At the AM05 level, WLi4O5 [No. 79] shows a V/N of 9.0 A^3/atom. According to vdW-DF3-opt1, Pd2RbCs3H4 [No. 38] has a V/N of 24.5 A^3/atom. At the PBEsol level, SnMg2Rb4Si [No. 38] shows a V/N of 39.3 A^3/atom. At the BEEF-vdW level, Ni2Pd3RuSi3 [No. 38] shows a V/N of 13.4 A^3/atom. At the r2SCAN level, Sn3Pd2 [No. 194] (-4.5% biaxial strain in the (10-10) plane) shows a V/N of 20.8 A^3/atom. At the r2SCAN+SOC level, PdZrGe [No. 62] shows a V/N of 17.1 A^3/atom. According to PBEsol, Nb3Si2 [P4/mbm] (+1.6% biaxial strain in the (100) plane) has a V/N of 15.9 A^3/atom. At the r2SCAN level, Al3CoNi2 [No. 156] shows a V/N of 12.6 A^3/atom. According to PBEsol, AgKF2 [No. 51] has a V/N of 16.1 A^3/atom. At the PET-OMAD-S (machine-learned potential) level, Zn3Cu4 [No. 71] (at 2.5 GPa) shows a V/N of 11.9 A^3/atom. At the MACE-MPA-0 (machine-learned potential) level, Sn2ZnCdK4 [No. 12] shows a V/N of 37.0 A^3/atom. At the GFN1-xTB (tight binding) level, Ge4SiC [No. 156] (-2% biaxial strain in the (0001) plane) shows a V/N of 19.1 A^3/atom.